Computed values

| Compound | Symmetry | Theory | Result |
|---|---|---|---|
| orthorhombic YSc3In4 intermetallic | Pmma | r2SCAN | 5p-projected electron count per In site in the occupied bands 2.4; EF-referenced center of mass of the occupied In 5p partial DOS -2.58 eV |
| KLi6SbO6 | R-3m | HSE06 | computed direct gap Eg^dir 5.21 eV; bandgap calculated with spin–orbit coupling (SOC) 5.21 eV; computed smallest same-k valence-to-conduction gap with SOC 5.21 eV |